We ran r2SCAN+rVV10 on a (001)-oriented MoTe3O12 surface (#4) and found that its semilocal ionisation potential IP = E_vac − E_V is 9.66 eV and its χ (semilocal DFT) is 7.43 eV.

When a (100)-oriented ScBiO4 surface (#109) is calculated with r2SCAN+rVV10, the semilocal ionisation potential IP = E_vac − E_V is 7.76 eV and the χ (semilocal DFT) is 7.32 eV.

When a (0001)-oriented Hg3B2F12 surface (#148) is calculated with r2SCAN+rVV10 (remark: about 2.1 eV less on a face of like energy), the semilocal ionisation potential IP = E_vac − E_V is 10.85 eV and the χ (semilocal DFT) is 8.51 eV.

We ran r²SCAN on the (10-1) surface of La2SiO5 (P21/c) (against: GaAs) and found that its semilocal ionisation potential IP = E_vac − E_V is 6.21 eV and its χ (semilocal DFT) is 1.10 eV.